DFT results

ωB97X-D3(BJ) gives the gas-phase reaction Ru(C2H5)Cp(CO)2 + SiH(NH2)3 → RuH(C2H5)(CO)2 + Si(NH2)3(cyclo[CHCHCHCHCH]) (second reactant: a molecular model of a hydride on nitride; surface modeled: silicon nitride) a r(Ru–C) of the reacting bond in the first reactant of 2.25 Å, a Mayer bond order of the reacting Ru-C bond in the first reactant of 1.82, a Ru partial charge in the first reactant (Hirshfeld scheme) of 0.33 e, a Si–H bond length (reacting bond, second reactant) of 1.49 Å, a Si-H Mayer BO (reacting bond, reactant 2) of 0.95 and a Hirshfeld atomic charge q(Si) in the second reactant of 0.42 e.